Simulation summary

H/Si(100)-(2×1) (1 ML, one H per dimer atom), O atom (in ClMoO2; bonded to Mo; one of 2 alike) of the adsorbed product of the step Si-H* + MoO2Cl2 → Si-MoO2Cl* + HCl, surface coverage 0.85 nm⁻² by r²SCAN+rVV10 (remark: the product may have lower forms) -> bond length O-Mo 1.69 Å, height above the adsorbate-free surface's top heavy atom 1.6 Å
amorphous In-Ga-Zn oxide (In:Ga:Zn = 10:1:1), 105 O atoms, defect-free, quenched sample 3 by r²SCAN with semicore states (remark: such values missed their lab check; a learned potential made the glass) -> mean size of the quadrupole coupling C_Q of ¹⁷O (over all) 2.94 MHz, mean size of the quadrupole coupling C_Q of ¹⁷O (over the 29 bonded to 3 metals) 4.41 MHz, mean size of the quadrupole coupling C_Q of ¹⁷O (over the 76 bonded to 4 metals) 2.37 MHz
Mo(110) (clean surface), MoO2Cl2 adsorbed on a full inhibitor layer of ethanethiol (bound by EtSH → C2H5S* + ½ H2; 5.9 per nm²), less one molecule per cell,, simulation cell cross-section 1.54 nm² by r²SCAN+rVV10 (remark: not checked against measurements; it binds more strongly between the inhibitors; the adsorbed precursor is ionized, so this holds only at about one per cell) -> molecular adsorption energy (negative if bound) -1.25 eV
amorphous In-Ga-Zn oxide (In:Ga:Zn = 1:1:4), Ga atom (bonded to 4 O; 3.80 Å from the defect) at interstitial H (charge -1; as a hydroxyl; nearest metals Zn at 2.5 Å, Zn at 2.6 Å, In at 2.7 Å, In at 2.8 Å and Zn at 2.9 Å) by LAK on r²SCAN geometries (remark: such values missed their lab check; a learned potential made the glass; it may ionize in a larger cell; metals trap two of the electrons, and in HSE06 such forms are almost never as stable as charge +1) -> quadrupole coupling C_Q of ⁷¹Ga 14.7 MHz
La3Sn7 (Cmmm), r2SCAN structure, axes a < c < b by r2SCAN meta-GGA -> product ρλ of resistivity and mean free path (constant mean free path, along a) 20.0 ×10⁻¹⁶ Ω m², product ρλ of resistivity and mean free path (constant mean free path, along b) 31.7 ×10⁻¹⁶ Ω m², product ρλ of resistivity and mean free path (constant mean free path, along c) 23.7 ×10⁻¹⁶ Ω m², product ρλ of resistivity and mean free path (constant mean free path, from the conductivity's mean over directions) 24.2 ×10⁻¹⁶ Ω m²
polar orthorhombic (Pca21) HfO2 with N on 1.56% of the anion sites and F on 1.56% of the anion sites, cell and ions relaxed to zero stress, Hf₃₂O₆₂NF cell, single-domain state, 1 along the long axis, 3 along P measured from the fluorite phase by r²SCAN+rVV10 -> clamped-ion piezoelectric constant e33 0.61 C/m², internal-strain part of the piezoelectric constant e33 -1.88 C/m², clamped-ion elastic constant C33 455 GPa
clean amorphous HfO₂ surface, reaction Hf(acac)3* + Hacac(g) → Hf(acac)4* + H* (on O) at a top Hf atom (originally bonded to 5 O), 1.19 nm^2 surface supercell by r²SCAN+rVV10 (remark: not checked against measurements; a state may be metastable; crowded by its periodic images; one patch of a glass that a learned potential made) -> reaction energy of the ligand's uptake -0.82 eV
Y substituting for Zr paired with an O vacancy at the 180° domain wall on (010) in polar orthorhombic (Pca2₁) ZrO₂, tetragonal mode preserved across the wall, polar layers in registry, q = +1, defect pair at (0, 0, 0) and (-0.25, -0.25, 0.25) in the nonpolar parent cell, 3-fold coordinated O site, one pair per 54 Å² of wall by PBEsol on r²SCAN+rVV10 geometries (remark: not checked against measurements; uncorrected for its images' field, which can attract the wall) -> size of its energy difference between the two domains 0.034 eV
the gas-phase protolysis CuCl + (CH3)3CNH2 → Cu((CH3)3CNH) + HCl by ωB97M-V//ωB97X-D3(BJ) (remark: this method missed its lab check on transition metals' reaction enthalpies) -> reaction enthalpy at 298 K 140.7 kJ/mol, Gibbs energy of reaction at 100 °C and 1 bar 142.2 kJ/mol, Gibbs energy of reaction at 200 °C and 1 bar 142.8 kJ/mol, Gibbs energy of reaction at 300 °C and 1 bar 143.4 kJ/mol, Gibbs energy of reaction at 400 °C and 1 bar 143.9 kJ/mol
(100) face of MgO with no preadsorbed species, etch step *OH + *OH → *O + H2O(g) (H2O forming from OH and a neighbouring OH; once the site has reacted with 2 HF), supercell cross-section 1.41 nm² by r²SCAN+rVV10 (remark: the saddle covers only a later part of the step; so low a frequency is only rough) -> lower bound on the transition state's imaginary frequency 107 cm-1
Cl/Ge(100)-(2×1) with Cl-Ge-Ge-Cl dimers, etch step (*Ge)2(*GeCl)GeCl + NH3(g) → (*Ge)2(*GeCl)Ge(NH2) + HCl(g) (NH3 replacing Cl), supercell cross-section 1.28 nm² by transition-state theory on HSE06-D3(BJ)//r²SCAN+rVV10 (remark: r2SCAN+rVV10 missed its lab check on barriers; the products lie above the transition state; the saddle may be that of another motion) -> log10 of the rate of crossing the barrier in s⁻¹ (from the gas at 1 Torr, per free site, 25 °C) -5.3, log10 of the rate of crossing the barrier in s⁻¹ (from the gas at 1 Torr, per free site, 250 °C) -2.3, log10 of the rate of crossing the barrier in s⁻¹ (from the gas at 1 Torr, per free site, 600 °C) -0.6, log10 of the rate constant of crossing the barrier in s⁻¹ (from the adsorbed state, 25 °C) 0.2, log10 of the rate constant of crossing the barrier in s⁻¹ (from the adsorbed state, 250 °C) 5.3, log10 of the rate constant of crossing the barrier in s⁻¹ (from the adsorbed state, 600 °C) 8.0
NiSi(111), Ni/Si-terminated: CO* → C* + O* by optB88-vdW//rev-vdW-DF2 (remark: the same calculation in rev-vdW-DF2 missed its lab check) -> activation barrier from the adsorbed reactant 0.95 eV, energy of the transition state relative to the gas-phase reactant -0.04 eV
amorphous 3:1:1 indium-gallium-zinc oxide, O atom (bonded to 2 In and 1 Ga at 1.86 to 2.19 Å), defect-free, melt-quenched sample 2 by LAK on r²SCAN geometries (remark: such values missed their lab check; a learned potential made the glass) -> quadrupole coupling C_Q of ¹⁷O 4.28 MHz
isolated system of one neutral rubidium atom and one neutral ruthenium atom, head-on approach along the lowest potential curve found, at the stated c.m. energy by scalar-relativistic MP2 (remark: not checked against measurements) -> distance of closest approach (at 1 eV) 2.021 Å, distance of closest approach (at 3 eV) 1.823 Å, distance of closest approach (at 10 eV) 1.616 Å, distance of closest approach (at 30 eV) 1.400 Å, distance of closest approach (at 100 eV) 1.137 Å, distance of closest approach (at 300 eV) 0.904 Å
β-trisilicon tetranitride, phosphorus-carbon pair (P_Si–C_N), charge 0, C1 symmetry, local vibrational mode: the 2nd highest of 2, mostly of atoms other than the defect's P and C, in a phonon gap by PBEsol at r²SCAN's lattice (remark: its lab check passed, but had no case like this) -> harmonic wavenumber 823 cm-1
bare Pt(111) following oxygen adsorption, 5.0 × 10¹⁴ cm⁻² O added, 0.80 nm^2 surface supercell by r²SCAN+rVV10 (remark: r2SCAN+rVV10's magnetism here may be an artefact) -> mean Bader charge (added O bonded to 3 Pt, in an fcc hollow) -0.73 e, mean O-Pt bond length (added O bonded to 3 Pt, in an fcc hollow) 2.021 Å
La2O3 (P-3m1), A-type structure, in shear on (0001) along [-12-10], other stresses relaxed by RPBE (remark: the indices depend on the axes' setting, which may be turned 180° about c from the usual one) -> true shear stress (at 40.2% shear strain) 4.09 GPa, true shear stress (at 42% shear strain) 3.95 GPa
hafnium metal (P6₃/mmc), cobalt diffusing by the vacancy mechanism, on the Hf sublattice, in a pair with one Hf vacancy by PBEsol on r²SCAN geometries (remark: not checked against measurements; a lower path may be missing; may be too low, as another hop didn't converge) -> migration barrier (within the (001) plane) 0.80 eV, top of the highest hop in which the guest moves (above the lowest guest-vacancy pair) 0.80 eV
bare Ru(0001) slab, Cl atom (bonded to 3 Ru of the surface) of reacted SiHCl3 (split into Cl2Si (on Ru), H (on Ru) and Cl (on Ru)), surface coverage 0.99 nm⁻² by PBEsol ΔSCF on r²SCAN+rVV10 geometries (remark: not checked against measurements; other products may be lower) -> core-level Cl 2p3/2 binding-energy shift (relative to Cl bonded to Si in gaseous SiHCl3, after adding the adsorbate-free surface's work function) -2.50 eV
Ta in place of one Si atom 4.4 Å below the Si-terminated tetragonal MoSi2(112) surface by r²SCAN+rVV10 on rescaled rev-vdW-DF2 geometries (remark: the same calculation in rev-vdW-DF2 missed its lab check on pure metals) -> substitution energy (Ta taken from solid Ta, Si returned to solid Si) 1.68 eV
Ni₃Sb (Pmmn), relaxed using the r2SCAN functional, a the shortest axis and b the longest by r2SCAN meta-GGA -> product ρλ of resistivity and mean free path (constant mean free path, along a) 6.81 ×10⁻¹⁶ Ω m², product ρλ of resistivity and mean free path (constant mean free path, along b) 11.4 ×10⁻¹⁶ Ω m², product ρλ of resistivity and mean free path (constant mean free path, along c) 8.75 ×10⁻¹⁶ Ω m², product ρλ of resistivity and mean free path (constant mean free path, from the conductivity's mean over directions) 8.61 ×10⁻¹⁶ Ω m²
gaseous CuHCl⁺, singlet, rearranged, cation of: chlorohydridocopper by ωB97X-D3(BJ) -> Hirshfeld charge on the Cu atom 0.70 e, Hirshfeld charge on the H atom 0.20 e, Hirshfeld charge on the Cl atom 0.10 e
reaction Si(SiH₃)₂(OH)-SiH₃ + OH⁻ (Si-Si cleavage, aqueous, Si cluster model), 1 further explicit water, etchant at 1 mol/L, associative path by PBE0-D3(BJ)/SMD//B3LYP-D4 (remark: this method missed its lab check; with so few waters the separated reactants lie too high, so the etchant seems too reactive) -> Gibbs energy barrier at 25 °C (largest rise from the reactants or any minimum reached first) 63.8 kJ/mol, log10 of the Eyring rate per bond in s⁻¹ (25 °C, 1 mol/L of etchant) 1.6
amorphous In-Ga oxide (In:Ga = 3:1), In atom (bonded to 6 O; 3.89 Å from the defect) at an O vacancy holding one H (charge -1; as H on metal; the missing O was bonded to 2 In and 2 Ga; nearest metals Ga at 2.0 Å, In at 2.2 Å, In at 2.4 Å, Ga at 2.5 Å and Ga at 3.3 Å) by LAK on r²SCAN geometries (remark: such values missed their lab check, which had only other elements; a learned potential made the glass; it may ionize in a larger cell; metals trap two of the electrons, and in HSE06 such forms are almost never as stable as charge +1; includes a lasting rearrangement of the glass) -> quadrupole coupling C_Q of ¹¹⁵In 128 MHz
the reaction SiH3SiH* → SiH3* + SiH* on Si-terminated NiSi2(111) by rev-vdW-DF2 (remark: not checked against measurements) -> reaction energy (each species adsorbed separately) -0.28 eV
two-layer InSe in parallel orientation (lower layer AbbA, upper layer BccB), -1% equibiaxial strain, bottom-up stacking notation, uppercase anions by rev-vdW-DF2 with spin-orbit coupling (remark: not checked against measurements) -> valence band maximum relative to the vacuum above (at 0.19 of the way from Γ to K) -5.865 eV, share of the valence band maximum on layer 1 from the bottom 50 %, share of the valence band maximum on layer 2 from the bottom 50 %, conduction band minimum relative to the vacuum above (at Γ) -4.780 eV, share of the conduction band minimum on layer 1 from the bottom 49 %, share of the conduction band minimum on layer 2 from the bottom 51 %
bare monoclinic ZrO2(-111), F atom (in F3Si; bonded to Si, and to Zr of the surface) of reacted SiF4 (split into F3Si (on O and Zr) and F (on Zr)), coverage 0.75 per nm² by r²SCAN ΔSCF on r²SCAN+rVV10 geometries (remark: its lab check passed, but had no case like this; other products may be lower) -> core-level F 1s binding energy (from the vacuum level of the adsorbate-free surface, calibrated to one measured line) 692.87 eV
clean GaN(10-10), with one In atom in the nearest like top site that isn't bonded to the site, reaction NH3(g) → NH2* + H* (dissociative adsorption; NH2 goes to the Ga atom and H to the N atom) at two bonded surface atoms (bare Ga and bare N), 1.32 nm² cell by RPBE//r²SCAN+rVV10 (remark: not checked against measurements) -> reaction energy (from the separated reactants to the product) -1.95 eV
alpha-aluminum(III) oxide, arsenic dopant on an aluminum site (As_Al), charge -3, spin 1/2, about C1 symmetry, nucleus: Al with 6 O at 1.83 to 1.98 Å, 4.56 Å from the atom with the most spin by HSE06 hybrid DFT (remark: this charge is never the stable one; the isotropic part lacks core polarization) -> isotropic ²⁷Al hyperfine coupling a 23.2 MHz, axial ²⁷Al hyperfine coupling b (A∥ = a + 2b) 1.30 MHz
metallic silver (Fm-3m), S replacing Ag at the peak of the γ-surface path for a 1/6[11-2] displacement on (111) by r2SCAN meta-GGA -> Bader charge of S (on the site nearest the fault plane) -0.69 e, distance from S to its nearest atom (on the site nearest the fault plane) 2.805 Å, Bader charge of S (far from the fault) -0.68 e, distance from S to its nearest atom (far from the fault) 2.919 Å, relaxation volume (far from the fault) 1.6 Å³
a-InGaZnO₄ (low density, 5.53 g/cc), In atom (bonded to 5 O; 3.73 Å from the defect) at an O vacancy holding one H (charge -1; as H on metal; the missing O was bonded to 1 In, 1 Ga and 1 Zn; nearest metals Ga at 1.8 Å, Zn at 1.9 Å, In at 2.6 Å, Ga at 2.8 Å and Ga at 3.4 Å) by r2SCAN meta-GGA (remark: such values missed their lab check, which had only other elements; a learned potential made the glass; metals trap two of the electrons, and in HSE06 such forms are almost never as stable as charge +1) -> quadrupole coupling C_Q of ¹¹⁵In 173 MHz, field-gradient asymmetry η 0.59
amorphous SiO₂ with 4.1×10¹⁴ OH/cm², reaction SiMe(NMe2)3 → SiC7H21N3(H)* (in which the surface's O-H bond parts, with what it took from the surface in brackets; SiMe(NMe2)3 = tris(dimethylamino)(methyl)silane), simulation cell cross-section 1.45 nm² by rev-vdW-DF2//r²SCAN+rVV10 (remark: not checked against measurements; one patch of a glass that a learned potential made; the reference surface relaxed to a lower form; the slab has a lower form) -> reaction energy (from the separated reactants to the adsorbed products) -1.43 eV